Task: estimate the MACE-MPA-0 (machine-learned potential) result for Mg₂HgZn₃Te₆ (No. 156).
Answer: lowest optical phonon frequency at Γ (imaginary shown as negative) 20.31 cm⁻¹

Task: estimate the r2SCAN meta-GGA result for MnCo₂Ga₃ (No. 123) ((110) plane strained biaxially by -3.6%, remaining dimensions unchanged).
Answer: lowest optical phonon frequency at Γ (imaginary shown as negative) 118.4 cm⁻¹

Q: What does r2SCAN+D3(BJ) give for PtPdSe₄ (No. 12) (under biaxial strain of +1.5% in the (100) plane)?
A: The lowest optical phonon frequency at Γ (imaginary shown as negative) is 89.35 cm⁻¹.

Q: What does GAM give for AgAlO2 (P63/mmc) (+1.5% biaxial strain in the (11-20) plane, other dimensions held)?
A: The lowest optical phonon frequency at Γ (imaginary shown as negative) is 53.35 cm⁻¹, the ε∞ (isotropic average) is 5.436 and the directionally averaged long-wavelength refractive index is 2.332.

Task: estimate the r2SCAN meta-GGA result for Ga₂AsSb (No. 156) (-1.2% axial strain in the [112̄0] direction).
Answer: lowest optical phonon frequency at Γ (imaginary shown as negative) 39.88 cm⁻¹

Task: estimate the r2SCAN meta-GGA result for Ba₄MgTe₅ (No. 166).
Answer: lowest optical phonon frequency at Γ (imaginary shown as negative) 32.39 cm⁻¹

Task: estimate the GGA-PBEsol result for ZrIrPtNi (No. 47).
Answer: lowest optical phonon frequency at Γ (imaginary shown as negative) 122.5 cm⁻¹

Task: estimate the MACE-MPA-0 (machine-learned potential) result for Na2CdZn3AlGaTe8 (P1).
Answer: lowest optical phonon frequency at Γ (imaginary shown as negative) 31.48 cm⁻¹

Q: What does GGA-PBEsol give for LaYRu₂Co₂B₄ (No. 21) (+1.5% axial strain along [100] at fixed cross-section)?
A: The lowest optical phonon frequency at Γ (imaginary shown as negative) is 112.0 cm⁻¹.

Q: What does MACE-MPA-0 (machine-learned potential) give for MnCu8 (I4/mmm) (on the lattice of MnPt8)?
A: The lowest optical phonon frequency at Γ (imaginary shown as negative) is 76.72 cm⁻¹.

Q: What does GGA-PBEsol give for TaNb₂AsP₂ (No. 44)?
A: The lowest optical phonon frequency at Γ (imaginary shown as negative) is 57.49 cm⁻¹.

Q: What does SevenNet-0 (machine-learned potential) give for Ni₂AgAu (No. 10)?
A: The lowest optical phonon frequency at Γ (imaginary shown as negative) is -58.60 cm⁻¹.

Q: What does HSE06 hybrid DFT give for ZrTaGa (No. 74)?
A: The lowest optical phonon frequency at Γ (imaginary shown as negative) is 86.92 cm⁻¹.

Q: What does r2SCAN meta-GGA give for TiSe (P-6m2) (on the lattice of TiS)?
A: The lowest optical phonon frequency at Γ (imaginary shown as negative) is 350.2 cm⁻¹.

Q: What does GGA-PBEsol give for Ga2AlBN4 (P-42m) (+0.75% biaxial strain in the (001) plane)?
A: The lowest optical phonon frequency at Γ (imaginary shown as negative) is 198.1 cm⁻¹, the lattice thermal conductivity at 300 K, averaged over x, y and z is 77.53 W/m-K, the lattice contribution to the thermal conductivity normal to the c axis at 300 K is 83.96 W/m-K, the κph ∥ c at 300 K is 64.67 W/m-K and the mean κ_lat of the monoisotopic crystal at T = 300 K is 83.86 W/m-K.

Task: estimate the SevenNet-l3i5+D3(BJ) (machine-learned potential) result for SbBr3 (P-1) (at 4 GPa).
Answer: lowest optical phonon frequency at Γ (imaginary shown as negative) 18.53 cm⁻¹

Task: estimate the HSE06 hybrid DFT result for Mo₃Ni₂ (No. 12).
Answer: lowest optical phonon frequency at Γ (imaginary shown as negative) 125.4 cm⁻¹

Task: estimate the PET-OMAD-S (machine-learned potential) result for Zr3Co (Cmcm) (+1.5% shear strain between [010] and [001]).
Answer: lowest optical phonon frequency at Γ (imaginary shown as negative) 77.29 cm⁻¹

Task: estimate the GGA-PBEsol result for FeRhPt₄ (No. 38).
Answer: lowest optical phonon frequency at Γ (imaginary shown as negative) 82.54 cm⁻¹

Q: What does MACE-MPA-0 (machine-learned potential) give for W₃Fe₅ (No. 123) (under 3 GPa pressure)?
A: The lowest optical phonon frequency at Γ (imaginary shown as negative) is 67.09 cm⁻¹.

Task: estimate the r2SCAN meta-GGA result for In₂Te₃ (No. 11).
Answer: lowest optical phonon frequency at Γ (imaginary shown as negative) 10.24 cm⁻¹

Q: What does HISS give for MgRuGa (No. 47)?
A: The lowest optical phonon frequency at Γ (imaginary shown as negative) is 156.4 cm⁻¹.

Q: What does GGA-PBEsol give for Cs₂Rb₂OAt₂ (No. 139)?
A: The lowest optical phonon frequency at Γ (imaginary shown as negative) is 27.32 cm⁻¹.

Q: What does rigid-ion Morse (force field) give for LiAlSn2O6 (R3)?
A: The lowest optical phonon frequency at Γ (imaginary shown as negative) is 177.5 cm⁻¹.